First-principles data

2H-WS2 (P63/mmc), C on S's site; r2SCAN+rVV10; net atomic charge of C from Bader analysis, defect charge state 0 -1.06 e; net atomic charge of C from Bader analysis, defect charge state -1 -1.10 e
C_O substitution in the TiN(001)/amorphous HfO2/TiN(001) sandwich containing 5.2 extra O per nm², electrode surface layer at interface 1, local coordination 1×Hf + 1×Ti, areal concentration 8.6×10¹³ cm⁻²; LAK (remark: one site in one model; the defect moves or rebonds away from this site); carbon Bader charge -0.86 e
α-quartz germanium dioxide (No. 152), substitutional C on the Ge site (C_Ge); r2SCAN; net atomic charge of C from Bader analysis, defect charge state 0 2.22 e
ordered Ge0.25Si0.75 (No. 115), substitutional C on the Si site (C_Si), ordered alloy, Wyckoff position 1c coordinated by 4 Si atoms at 2.36 Å on average; r2SCAN (remark: may be far off, from a poor partition); net atomic charge of C from Bader analysis, defect charge state 0 -2.49 e